Simulation summary

r²SCAN predicts that a phosphorus atom occupying an oxygen lattice site in alpha-quartz GeO<sub>2</sub> [P3<sub>1</sub>21] has a Bader charge of the P atom (defect charge +7) of 3.89 e and a Bader charge of the P atom (defect charge +3) of 2.33 e.

r²SCAN gives P on O's site in HfZrO4 [P-1] (an ordered alloy, on the 2i site with 1 Hf + 2 Zr + 1 O neighbours at a mean 2.20 Å) a Bader charge of the P atom (defect charge +7) of 3.90 e.

r²SCAN predicts that a phosphorus atom occupying an oxygen lattice site in ZnO has a Bader charge of the P atom (defect charge +5) of 3.88 e and a Bader charge of the P atom (defect charge +3) of 2.52 e.

r²SCAN predicts that a phosphorus interstitial defect in zincblende ZnS has a Bader charge of the P atom (defect charge +3) of 0.76 e, a Bader charge of the P atom (defect charge +2) of 0.54 e, a Bader charge of the P atom (defect charge +1) of 0.24 e, a Bader charge of the P atom (defect charge 0) of -0.05 e and a Bader charge of the P atom (defect charge -1) of -0.31 e.